Calculated properties

## orthorhombic (Pca2_1) HfO$_{2}$(111) ferroelectric capacitor with Co(0001) electrodes at zero bias, film thickness: 6 cation planes, electrodes: hcp Co strained to the film, interfaces: abrupt, single domain, P reference: cubic fluorite
PBEsol on r²SCAN+rVV10 geometries results
remark: not checked against measurements; an electrode reconstructed
out-of-plane electric field E$_{film}$ (negative if opposed to the polarization P): 0.6 MV/cm

## Si (Fd$\bar{3}$m), Ir_Si at a Lomer edge dislocation, Burgers vector 1/2⟨110⟩, line along ⟨110⟩, glide plane (001), core structure: 5/7 ring, one defect per 15.4 Å of line
r2SCAN meta-GGA results
remark: not checked against measurements; the crystal between the cell's cores is strongly sheared
charge transition level ε(+1/0) in the bulk, relative to the VBM: 0.45 eV
charge transition level ε(0/-1) in the bulk, relative to the VBM: 0.76 eV

## 2H-AlN, Ga$_{\mathrm{Al}}$-S$_{\mathrm{N}}$ complex, charge 0, spin 1/2, about Cs symmetry, nucleus: Ga with 3 N at 1.96 to 1.97 Å, 1 S at 2.36 Å and 1 Al at 2.63 Å, part of the defect and with the most spin
HSE06 hybrid DFT results
remark: the isotropic part lacks core polarization
A$_{iso}$(⁶⁹Ga): 1405 MHz
⁶⁹Ga anisotropic hyperfine parameter b (A∥ = a + 2b): 78.8 MHz

## gaseous MoCl4(NEt2), name: tetrachloro(diethylamido)molybdenum
binary-encounter-Bethe (BEB) theory on G0W0 levels//ωB97X-D3(BJ) results
remark: not checked against measurements
total cross section for ionization by electron impact at 10 eV: 0.0960 Å²
total cross section for ionization by electron impact at 12 eV: 1.30 Å²
total cross section for ionization by electron impact at 15 eV: 5.23 Å²
total cross section for ionization by electron impact at 20 eV: 12.9 Å²
total cross section for ionization by electron impact at 30 eV: 23.4 Å²
total cross section for ionization by electron impact at 50 eV: 31.5 Å²

## amorphous SiO$_{2}$ surface model (OH coverage = 4.1 nm⁻²), band of the C-C stretch of CH2 bonded to C and Si (mixed with the C-C stretch of CH3 bonded to C; rock of CH3 bonded to C; one mode per cell) at the reacting site before the step O-H* + O-Si(nPr)Cl2* → (O)2Si(nPr)Cl* + HCl (earlier: Si(nPr)Cl3 binds at O-H and loses Cl as HCl), 1.5 nm² per periodic cell
r²SCAN+rVV10 results
remark: such values missed their lab check in r2SCAN+rVV10; one small patch, and a learned potential made the glass
band position (harmonic approximation): 908 cm-1
harmonic vibrational frequency upon H-to-D isotopic substitution: 727 cm-1

## bond cleavage in Si$_{2}$H$_{6}$* yielding SiH$_{3}$SiH$_{2}$* and H* on the Co/Si-terminated (100) facet of CoSi decorated with Si adatoms at 13.7 nm⁻², slab cell with a surface area of 1.17 nm²
RPBE//rev-vdW-DF2 results
E$_{TS}$ − E(separately adsorbed products): 1.84 eV
transition-state energy relative to the gas-phase reactant: 0.79 eV

## the reaction Ni(CH2CHCH2)(Cp)* → Ni(cyclo[CCHCHCHCH])(CH2CHCH2)* + H* on Ni/Si-terminated NiSi(111) precovered with 2.6 H per nm², 1.16 nm² cell
RPBE//rev-vdW-DF2 results
remark: the layer rearranges into a higher form than its reference, and a lower one may exist; any barrier to entering the layer is left out
transition-state energy relative to the gas-phase reactant: 0.95 eV

## O dangling bond (backed by three Hf) with F in place of the O near the interface of amorphous HfO2 on monolayer MoS2, 2.0 Å from interface 1 on the amorphous HfO$_{2}$ side
HSE06+D3(BJ) results
remark: one site in one model; not checked against measurements
passivation reaction energy (negative if exothermic) exchanging atoms with F2 molecules and O2 molecules (Fermi level at mid-gap of monolayer MoS2): -2.26 eV

## near-surface F diffusion into the Si-terminated NiSi$_{2}$(111) slab, 5.9 fluorine adatoms per square nanometer (3 per cell), all left on the surface but the most weakly bound, which moves from its best buried site no deeper than 2.58 Å to its best site 2.58 to 5.16 Å deep
rev-vdW-DF2 + harmonic transition-state theory results
remark: not checked against measurements; a whole plane shifted sideways, so it may depend on the slab's size
log10 of the rate coefficient in 1/s at 200 °C: 3.0
log10 of the rate coefficient in 1/s at 300 °C: 4.6
log10 of the rate coefficient in 1/s at 400 °C: 5.8

## W (Im-3m), solute Mn on the (110) surface, unreconstructed, with the step along [1-11], on the vicinal (5 4 -1) surface with terraces 11.6 Å wide, one Mn per 8.2 Å of step, with Mn in place of a top-layer W atom in the terrace's middle
DFT (PBEsol) results
Mn magnetic moment: 2.3 μB

## CH$_{3}$CH$_{2}$OH(ads) → CH$_{2}$CH$_{2}$OH(ads) + H(ads) on Ru(0001) at a CH$_{2}$CHCHCH$_{2}$ precoverage of 2.0 nm⁻², slab cell with a surface area of 1.02 nm²
optB88-vdW//rev-vdW-DF2 results
remark: not checked against measurements
reaction energy E$_{rxn}$, non-interacting separate adsorbates: -0.01 eV

## amorphous indium-zinc oxide (2:1 In:Zn), O atom (bonded to 2 In and 1 Zn at 2.06 to 2.11 Å), non-defective cell, melt-quench realization 7
r2SCAN meta-GGA results
remark: such values missed their lab check; a learned potential made the glass
¹⁷O quadrupolar coupling constant C_Q: -1.75 MHz
quadrupolar asymmetry: 0.55